According to r²SCAN, Rh incorporated on the Mo sublattice in D019 MoCo$_3$ (P6$_3$/mmc) (1 out of 6) has a mean density of states in a window of roughly ±0.4 eV centred on E$_F$ of 0.771 states/eV per atom, a spin polarization near the Fermi level of -4.70 %, a total spin magnetic moment of the cell of 14.47 Bohr magnetons and a largest on-site spin moment of 1.105 Bohr magnetons.

According to HSE, neutral Si on the C site (site 2 of 2) in ordered Ge$_{0.5}$Si$_{5.5}$C (Cm) (calculated in a cell of 28 atoms) has a mean density of states in a window of roughly ±0.4 eV centred on E$_F$ of 0.017 states/eV per atom.

According to GGA-PBEsol, Fe incorporated on the Rh sublattice in Hf$_2$RhAl$_3$ (R-3m) (1 out of 4) has a mean density of states in a window of roughly ±0.4 eV centred on E$_F$ of 0.792 states/eV per atom, a spin polarization near the Fermi level of -1.69 %, a total spin magnetic moment of the cell of 0.573 Bohr magnetons and a largest on-site spin moment of 0.942 Bohr magnetons.

At the GGA-PBEsol level, Sr incorporated on the Gd sublattice in anti-Th3P4-type Gd$_4$Sb$_3$ (1 out of 16) shows a mean density of states in a window of roughly ±0.4 eV centred on E$_F$ of 3.176 states/eV per atom, a spin polarization near the Fermi level of -76.49 %, a total spin magnetic moment of the cell of 112.4 Bohr magnetons and a largest on-site spin moment of 7.275 Bohr magnetons.